Simulation summary

* hydrogen interstitial (H_i) in amorphous In-Ga oxide with In:Ga = 1:2, mean of the values at the individual sites: DD-PBE0 (remark: a learned potential made the glass; not checked against measurements; some of its traps are shallow in r2SCAN, and may ionise in a larger cell) (+/-) charge transition level below the CBM -0.13 eV, CTL (+1/-1) depth from the CBM, including any downhill hop at each charge -0.13 eV
* bcc Mo Σ7(321)[-111] symmetric tilt GB with N solute, interstitially segregated, 2.69 solute atoms per square nanometre: r²SCAN + Landauer transport (remark: this method missed its lab check on pure metals' clean boundaries; may not be converged) increase in resistance-area product over the clean boundary 0.127 fΩ m², RA product 0.893 fΩ m², 1 − T̄ (T̄ = mean electron transmission probability) 51.5 %, Landauer conductance per unit cross-sectional area 0.5772 ×10¹⁵ S/m²